Calculated properties

Q: What does DFT (PBEsol) give for Ba$_2$TiNbO$_6$ [Fm$\bar{3}$m, cubic]?
A: The formation energy from the elements is -3.12 eV per atom.

Task: estimate the DFT (PBEsol) result for YVIr2Al [I-4m2].
Answer: formation energy from the elements -0.69 eV per atom

Task: estimate the DFT (PBEsol) result for Hg2Zn2STe2Se [Pm].
Answer: formation energy from the elements -0.32 eV per atom

Q: What does r2SCAN meta-GGA give for GaAl$_3$Sb$_3$As [Pm, monoclinic]?
A: The formation energy from the elements is -0.30 eV per atom.